{"compound": "CaF2-type nickel disilicide", "system": "substitutional germanium impurity at the silicon site, 1/16 substitution", "method": "PET-MAD-S 1.6 (machine-learned potential)", "substitution energy E_sub [eV]": 0.53}
{"compound": "CdI2-type magnesium iodide", "space_group": "P-3m1", "system": "2D slab, 3-layer", "method": "PBE+D3(BJ)", "remark": "doubtful: the result may have an error that comes from the set-up or the analysis", "me* [m₀]": 0.40}
{"compound": "monoclinic In2 Se1 Te1", "space_group": "Cm", "system": "2D slab, 1L", "method": "DFT-LDA", "ionisation energy [eV]": 5.85}
{"compound": "trigonal Ge1 O8 Ti3", "space_group": "P3m1", "method": "PET-MAD-S 1.6 (machine-learned potential)", "remark": "doubtful: the cell and its end members may not have kept one structure", "energy relative to the composition-weighted average of TiO2 and GeO2 in their P63/mmc forms [meV/atom]": -28.45}
{"compound": "BaZrTe6", "space_group": "Amm2", "system": "sheet, 1 layer", "method": "PET-OMat-S (machine-learned potential)", "remark": "doubtful: it includes the strain energy of another functional's geometry", "formation energy from the elements [eV per atom]": -0.68}
{"compound": "trigonal Mo2 Se1 Te3", "space_group": "P3m1", "system": "neutral tellurium vacancy (site 2 of 6), 36-site supercell, all Δμ = 0 relative to the elemental phases", "method": "rVV10", "defect formation enthalpy ΔHf [eV]": 1.84}
{"compound": "Au5CuSn6", "space_group": "C2/m", "system": "Ag substituting for Au (site 1 of 3), 1 in 15", "method": "PBE+D3", "N(E) within ~0.4 eV of EF [states/eV per atom]": 0.388}
{"compound": "ZrNI", "space_group": "R-3m", "method": "r2SCAN+rVV10", "computed bandgap [eV]": 0.97}
{"compound": "tetragonal Mo1 N1 Ta1", "space_group": "P4/nmm", "method": "DFT (PBE)", "N(E) within ~0.2 eV of EF [states/eV per atom]": 0.269}
{"compound": "InGaN2", "space_group": "Pmc21", "system": "(010) surface, 11.7 Å film", "method": "DFT (PBE)", "remark": "doubtful: it includes the strain energy of another functional's geometry", "E_surf [J/m²]": 1.47}
{"compound": "orthorhombic Ge1 O4 Pb1", "space_group": "Pmn2_1", "method": "DFT-LDA", "volume per atom [A^3/atom]": 11.4}
{"compound": "Nb2WVO8", "space_group": "Cmm2", "system": "neutral Nb vacancy (site 2 of 2), 24-atom cell", "method": "optB88-vdW", "remark": "not the ground state", "N(E) within ~0.4 eV of EF [states/eV per atom]": 0.236, "spin polarization near EF [%]": 57.23, "total magnetization of the cell [Bohr magnetons]": 2.84, "largest local spin magnetic moment μ_spin [Bohr magnetons]": 1.375}
{"compound": "orthorhombic ytterbium dihydride", "space_group": "Pnma", "system": "(1 1 0) surface, film 7.4 angstroms in thickness", "method": "DFT (PBEsol)", "remark": "4f levels left out", "ionisation energy [eV]": 4.64}
{"compound": "monoclinic Pt1 Se2 Te2 Ti1", "space_group": "Cm", "system": "2D slab, 3-layer", "method": "r2SCAN+D3(BJ)", "energy of cleavage [J/m²]": 0.44}
{"compound": "orthorhombic As3 Ga4 P1", "space_group": "Pmm2", "system": "neutral antisite arsenic on the phosphorus sublattice, 32-site supercell, all Δμ = 0 relative to the elemental phases", "method": "PBE+D3(BJ)", "remark": "doubtful: it includes the strain energy of another functional's geometry", "defect formation enthalpy ΔHf [eV]": 0.21}
{"compound": "orthorhombic Pb4 S1 Se1 Te2", "space_group": "Pmmm", "method": "WC", "remark": "doubtful: it includes the strain energy of another functional's geometry", "formation energy from the elements [eV per atom]": -0.39}
{"compound": "monoclinic S5 Se3 Sn4", "space_group": "Cm", "method": "SevenNet-l3i5 (machine-learned potential)", "formation energy from the elements [eV per atom]": -0.35}
{"compound": "tetragonal Al5 Ta3", "space_group": "P4/mmm", "method": "DFT (PBE)", "a-axis length [Å]": 3.974, "c [Å]": 8.325}
{"compound": "cubic Cs1 O6 Rb1 Sb2", "space_group": "Fm-3m", "system": "substitutional thallium impurity at the rubidium site, 1/4 substitution", "method": "DFT (PBEsol)", "substitution energy E_sub [eV]": 1.63}
{"compound": "alpha-lithium oxide", "system": "(1 1 1) surface, film 5.3 angstroms in thickness", "method": "rigid-ion Morse (force field)", "E_surf [J/m²]": 0.65}
{"compound": "orthorhombic Cd1 Mg1 Se5 Zn3", "space_group": "Imm2", "method": "BLYP", "remark": "doubtful: it includes the strain energy of another functional's geometry", "formation energy from the elements [eV per atom]": -0.87}
{"compound": "h-magnesium oxide", "system": "(10-10) surface, film 9.1 angstroms in thickness", "experiment": "MgO (Fm-3m): mean surface energy = 1 J/m² (298 K)", "method": "rSCAN", "remark": "doubtful: it includes the strain energy of another functional's geometry", "E_surf [J/m²]": 1.24}
{"compound": "tetragonal Al2 Co1 Cu1", "space_group": "P4/mmm", "method": "DFT (PBE)", "N(E) within ~0.2 eV of EF [states/eV per atom]": 0.485, "average Fermi velocity [10⁵ m/s]": 4.378}
{"compound": "monoclinic As3 Ga1 In4 Sb2", "space_group": "Cm", "method": "DFT (PBEsol)", "formation energy from the elements [eV per atom]": -0.15}
{"compound": "rhombohedral Cd1 S3 Sn1", "space_group": "R-3", "method": "MACE-MPA-0 (machine-learned potential)", "remark": "without LO-TO splitting", "ω_max(Γ) [1/cm]": 312}
{"compound": "orthorhombic C1 N4 Nb3 Ti2", "space_group": "Immm", "system": "(0 1 0) surface, film 6.5 angstroms in thickness", "method": "SevenNet-0 (machine-learned potential)", "E_surf [J/m²]": 1.04}
{"compound": "trigonal Al4 S1 Se1 Te2", "space_group": "P3m1", "system": "substitutional germanium impurity at the aluminum site (site 2 of 4), 1/16 substitution", "method": "PBEsol+D3", "remark": "doubtful", "total magnetization of the cell [Bohr magnetons]": 0.333, "largest local spin magnetic moment μ_spin [Bohr magnetons]": 0.076}
{"compound": "monoclinic O1 Sb2 Te2", "space_group": "C2/m", "system": "2D slab, 1L", "method": "PBE+D3(BJ)", "energy of cleavage [J/m²]": 0.56}
{"compound": "trigonal In1 N3 Sc1 Y1", "space_group": "P3m1", "system": "neutral indium vacancy, 24-site supercell, all Δμ = 0 relative to the elemental phases", "method": "SevenNet-l3i5 (machine-learned potential)", "defect formation enthalpy ΔHf [eV]": 3.84}
{"compound": "WZ aluminum arsenide", "system": "neutral copper interstitial defect, 36-atom simulation cell, Al-rich chemical potentials", "method": "PBE+D4", "remark": "doubtful: it includes the strain energy of another functional's geometry", "defect formation enthalpy ΔHf [eV]": 1.99}
{"compound": "VMoWNbO8", "space_group": "Pmmm", "method": "r2SCAN meta-GGA", "remark": "doubtful", "avg. distance from Mo to its 6 NNs [Å]": 2.013}
{"compound": "tetragonal Hf3 O8 Zr1", "space_group": "P-4m2", "method": "r2SCAN meta-GGA", "a-axis length [Å]": 3.571, "c [Å]": 10.37}